{"compound": "hydrogen-passivated Si(110) surface with one H per outermost Si atom", "system": "surface Si atom (bonded to 3 Si, and to C of the adsorbate; level with the adsorbate-free surface's top heavy atom) beside reacted CF2 (turned into CHF2 (with H from the slab, on Si)), surface coverage 0.80 nm⁻²", "method": "r2SCAN+rVV10", "remark": "other products may be lower", "minimum Si–Si bond length [angstrom]": 2.34, "maximum Si–Si bond length [angstrom]": 2.35, "bond length between surface Si and adsorbate C [angstrom]": 1.96}